Calculated properties

According to r2SCAN+rVV10 shifted to the HSE06 gap, C₉H₈MnO₆ (P2₁, #4) has an onset of direct absorption at 1 per μm of 3.91 eV, a calculated onset above band gap of 0.00 eV, an onset of direct absorption at 10 per μm of 4.01 eV, a direct absorption at 589 nm of 0.00 per μm and an efficiency of an ideal solar cell 0.5 μm thick by direct absorption of 0.1 %.
According to r2SCAN shifted to the HSE06 gap, NaReF8 (P4/nmm) has an onset of direct absorption at 1 per μm of 3.95 eV, a calculated onset above band gap of 0.39 eV, an onset of direct absorption at 10 per μm of 4.44 eV, a direct absorption at 589 nm of 0.00 per μm and an efficiency of an ideal solar cell 0.5 μm thick by direct absorption of 0.2 %.
According to r2SCAN+U+rVV10 shifted to the HSE06 gap, K₃MnIn₃Br₈ (R3̄m, #166) has an onset of direct absorption at 1 per μm of 3.84 eV, a calculated onset above band gap of 0.39 eV, an onset of direct absorption at 10 per μm of 4.20 eV, a direct absorption at 589 nm of 0.00 per μm and an efficiency of an ideal solar cell 0.5 μm thick by direct absorption of 0.2 %.
At the r2SCAN shifted to the HSE06 gap level, RbLuP2O7 (P21/c) shows an onset of direct absorption at 1 per μm of 7.73 eV, a calculated onset above band gap of 0.84 eV, an onset of direct absorption at 10 per μm of 8.71 eV, a direct absorption at 589 nm of 0.00 per μm and an efficiency of an ideal solar cell 0.5 μm thick by direct absorption of 0.0 %.
According to r2SCAN+rVV10 shifted to the HSE06 gap, C5H10ClNO (P212121) has an onset of direct absorption at 1 per μm of 5.96 eV, a calculated onset above band gap of 0.07 eV, an onset of direct absorption at 10 per μm of 6.03 eV, a direct absorption at 589 nm of 0.00 per μm and an efficiency of an ideal solar cell 0.5 μm thick by direct absorption of 0.0 %.
At the r2SCAN+rVV10 shifted to the HSE06 gap level, (NH4)2CdNi(SCN)6 (P21/c) shows an onset of direct absorption at 1 per μm of 4.89 eV, a calculated onset above band gap of 0.55 eV, an onset of direct absorption at 10 per μm of 5.27 eV, a direct absorption at 589 nm of 0.00 per μm and an efficiency of an ideal solar cell 0.5 μm thick by direct absorption of 0.0 %.
According to r2SCAN shifted to the HSE06 gap, Li₄PdP₂S₈ (P1̄, #2) has an onset of direct absorption at 1 per μm of 3.04 eV, a calculated onset above band gap of 0.30 eV, an onset of direct absorption at 10 per μm of 3.86 eV, a direct absorption at 589 nm of 0.00 per μm and an efficiency of an ideal solar cell 0.5 μm thick by direct absorption of 3.4 %.
According to r2SCAN+rVV10 shifted to the HSE06 gap, C15H26Br2N2Zn (P1) has an onset of direct absorption at 1 per μm of 6.08 eV, a calculated onset above band gap of 0.06 eV, an onset of direct absorption at 10 per μm of 6.65 eV, a direct absorption at 589 nm of 0.00 per μm and an efficiency of an ideal solar cell 0.5 μm thick by direct absorption of 0.0 %.
According to r2SCAN shifted to the HSE06 gap, monoclinic LaTaO₄ (P2₁/c, #14) has an onset of direct absorption at 1 per μm of 5.22 eV, a calculated onset above band gap of 0.16 eV, an onset of direct absorption at 10 per μm of 5.51 eV, a direct absorption at 589 nm of 0.00 per μm and an efficiency of an ideal solar cell 0.5 μm thick by direct absorption of 0.0 %.
At the r2SCAN shifted to the HSE06 gap level, Rb₂NbOF₅ (I4mm, #107) shows an onset of direct absorption at 1 per μm of 6.67 eV, a calculated onset above band gap of 0.20 eV, an onset of direct absorption at 10 per μm of 7.61 eV, a direct absorption at 589 nm of 0.00 per μm and an efficiency of an ideal solar cell 0.5 μm thick by direct absorption of 0.0 %.
At the r2SCAN+U shifted to the HSE06 gap level, KMnW₂O₈ (C2/m, #12) shows an onset of direct absorption at 1 per μm of 4.28 eV, a calculated onset above band gap of 0.82 eV, an onset of direct absorption at 10 per μm of 4.61 eV, a direct absorption at 589 nm of 0.00 per μm and an efficiency of an ideal solar cell 0.5 μm thick by direct absorption of 0.4 %.
According to r2SCAN+rVV10 shifted to the HSE06 gap, AgPb(BF₄)F₂ (P1, #1) has an onset of direct absorption at 1 per μm of 5.31 eV, a calculated onset above band gap of 0.35 eV, an onset of direct absorption at 10 per μm of 6.49 eV, a direct absorption at 589 nm of 0.00 per μm and an efficiency of an ideal solar cell 0.5 μm thick by direct absorption of 0.0 %.
At the r2SCAN shifted to the HSE06 gap level, CdTcO₄Cl (C2/m, #12) shows an onset of direct absorption at 1 per μm of 3.69 eV, a calculated onset above band gap of 0.17 eV, an onset of direct absorption at 10 per μm of 4.15 eV, a direct absorption at 589 nm of 0.00 per μm and an efficiency of an ideal solar cell 0.5 μm thick by direct absorption of 0.7 %.
At the r2SCAN+rVV10 shifted to the HSE06 gap level, Rb₂NaLiO₂ (Ibam, #72) shows an onset of direct absorption at 1 per μm of 4.12 eV, a calculated onset above band gap of 0.07 eV, an onset of direct absorption at 10 per μm of 4.86 eV, a direct absorption at 589 nm of 0.00 per μm and an efficiency of an ideal solar cell 0.5 μm thick by direct absorption of 0.0 %.
According to r2SCAN shifted to the HSE06 gap, CsK(H6TeO6)(SO4) (P21/c) has an onset of direct absorption at 1 per μm of 5.88 eV, a calculated onset above band gap of 0.32 eV, an onset of direct absorption at 10 per μm of 7.13 eV, a direct absorption at 589 nm of 0.00 per μm and an efficiency of an ideal solar cell 0.5 μm thick by direct absorption of 0.0 %.
According to r2SCAN shifted to the HSE06 gap, Ba₃ZnNb₂O₉ (P3̄m1, #164) has an onset of direct absorption at 1 per μm of 4.65 eV, a calculated onset above band gap of 0.30 eV, an onset of direct absorption at 10 per μm of 4.81 eV, a direct absorption at 589 nm of 0.00 per μm and an efficiency of an ideal solar cell 0.5 μm thick by direct absorption of 0.0 %.
At the r2SCAN+rVV10 shifted to the HSE06 gap level, LiTlHgF₄ (P2₁/m, #11) shows an onset of direct absorption at 1 per μm of 3.95 eV, a calculated onset above band gap of 0.50 eV, an onset of direct absorption at 10 per μm of 4.47 eV, a direct absorption at 589 nm of 0.00 per μm and an efficiency of an ideal solar cell 0.5 μm thick by direct absorption of 0.3 %.
At the r2SCAN shifted to the HSE06 gap level, CsTiF5 (Immm) shows an onset of direct absorption at 1 per μm of 6.93 eV, a calculated onset above band gap of 0.48 eV, an onset of direct absorption at 10 per μm of 7.09 eV, a direct absorption at 589 nm of 0.00 per μm and an efficiency of an ideal solar cell 0.5 μm thick by direct absorption of 0.0 %.
According to r2SCAN shifted to the HSE06 gap, MgPdTeO₆ (P3̄1c, #163) has an onset of direct absorption at 1 per μm of 3.59 eV, a calculated onset above band gap of 0.14 eV, an onset of direct absorption at 10 per μm of 3.87 eV, a direct absorption at 589 nm of 0.00 per μm and an efficiency of an ideal solar cell 0.5 μm thick by direct absorption of 1.0 %.
According to r2SCAN shifted to the HSE06 gap, Li₂MnPoO₆ (Pnn2, #34) has an onset of direct absorption at 1 per μm of 2.90 eV, a calculated onset above band gap of 0.15 eV, an onset of direct absorption at 10 per μm of 3.12 eV, a direct absorption at 589 nm of 0.00 per μm and an efficiency of an ideal solar cell 0.5 μm thick by direct absorption of 5.5 %.
At the r2SCAN+rVV10 shifted to the HSE06 gap level, C₁₁H₂₀Cl₃GaN₂ (P1̄, #2) shows an onset of direct absorption at 1 per μm of 5.28 eV, a calculated onset above band gap of 0.07 eV, an onset of direct absorption at 10 per μm of 5.30 eV, a direct absorption at 589 nm of 0.00 per μm and an efficiency of an ideal solar cell 0.5 μm thick by direct absorption of 0.0 %.
At the r2SCAN shifted to the HSE06 gap level, AcMg₂VN₄ (Pmn2₁, #31) shows an onset of direct absorption at 1 per μm of 3.70 eV, a calculated onset above band gap of 0.30 eV, an onset of direct absorption at 10 per μm of 3.86 eV, a direct absorption at 589 nm of 0.00 per μm and an efficiency of an ideal solar cell 0.5 μm thick by direct absorption of 0.6 %.
At the r2SCAN+rVV10 shifted to the HSE06 gap level, C₁₄H₁₆Cl₂N₄O₄ (C2/c, #15) shows an onset of direct absorption at 1 per μm of 4.06 eV, a calculated onset above band gap of 0.06 eV, an onset of direct absorption at 10 per μm of 4.11 eV, a direct absorption at 589 nm of 0.00 per μm and an efficiency of an ideal solar cell 0.5 μm thick by direct absorption of 0.0 %.
According to r2SCAN shifted to the HSE06 gap, Na2Rh2ZrO6 (C2/m) has an onset of direct absorption at 1 per μm of 3.64 eV, a calculated onset above band gap of 0.12 eV, an onset of direct absorption at 10 per μm of 4.13 eV, a direct absorption at 589 nm of 0.00 per μm and an efficiency of an ideal solar cell 0.5 μm thick by direct absorption of 0.7 %.
According to r2SCAN+U shifted to the HSE06 gap, Na₂Fe₃F₈ (C2/m, #12) has an onset of direct absorption at 1 per μm of 4.50 eV, a calculated onset above band gap of 1.32 eV, an onset of direct absorption at 10 per μm of 7.88 eV, a direct absorption at 589 nm of 0.00 per μm and an efficiency of an ideal solar cell 0.5 μm thick by direct absorption of 0.1 %.
At the r2SCAN+rVV10 shifted to the HSE06 gap level, C8H12Cl4N4S2Zn (P-1) shows an onset of direct absorption at 1 per μm of 4.29 eV, a calculated onset above band gap of 0.21 eV, an onset of direct absorption at 10 per μm of 4.36 eV, a direct absorption at 589 nm of 0.00 per μm and an efficiency of an ideal solar cell 0.5 μm thick by direct absorption of 0.0 %.
According to r2SCAN shifted to the HSE06 gap, titanite-type CaAlSiO₄F has an onset of direct absorption at 1 per μm of 8.08 eV, a calculated onset above band gap of 0.81 eV, an onset of direct absorption at 10 per μm of 8.67 eV, a direct absorption at 589 nm of 0.00 per μm and an efficiency of an ideal solar cell 0.5 μm thick by direct absorption of 0.0 %.
According to r2SCAN shifted to the HSE06 gap, RbOsF₆ (R3̄, #148) has an onset of direct absorption at 1 per μm of 3.83 eV, a calculated onset above band gap of 0.00 eV, an onset of direct absorption at 10 per μm of 3.86 eV, a direct absorption at 589 nm of 0.00 per μm and an efficiency of an ideal solar cell 0.5 μm thick by direct absorption of 0.2 %.
According to r2SCAN shifted to the HSE06 gap, CdCrPa₂O₈ (I4̄, #82) has an onset of direct absorption at 1 per μm of 3.48 eV, a calculated onset above band gap of 0.09 eV, an onset of direct absorption at 10 per μm of 3.59 eV, a direct absorption at 589 nm of 0.00 per μm and an efficiency of an ideal solar cell 0.5 μm thick by direct absorption of 1.3 %.
According to r2SCAN+rVV10 shifted to the HSE06 gap, K₂DyTmS₄ (P2/m, #10) (remark: 4f levels left out) has an onset of direct absorption at 1 per μm of 3.95 eV, a calculated onset above band gap of 0.72 eV, an onset of direct absorption at 10 per μm of 4.04 eV, a direct absorption at 589 nm of 0.00 per μm and an efficiency of an ideal solar cell 0.5 μm thick by direct absorption of 0.1 %.
At the r2SCAN+rVV10 shifted to the HSE06 gap level, C₁₀H₁₀ClCrNO₃ (P1̄, #2) shows an onset of direct absorption at 1 per μm of 3.30 eV, a calculated onset above band gap of 0.03 eV, an onset of direct absorption at 10 per μm of 3.83 eV, a direct absorption at 589 nm of 0.00 per μm and an efficiency of an ideal solar cell 0.5 μm thick by direct absorption of 2.0 %.
According to r2SCAN shifted to the HSE06 gap+SOC, K₅TlCl₆ (C2/m, #12) has an onset of direct absorption at 1 per μm of 5.10 eV, a calculated onset above band gap of 0.00 eV, an onset of direct absorption at 10 per μm of 5.13 eV, a direct absorption at 589 nm of 0.00 per μm and an efficiency of an ideal solar cell 0.5 μm thick by direct absorption of 0.0 %.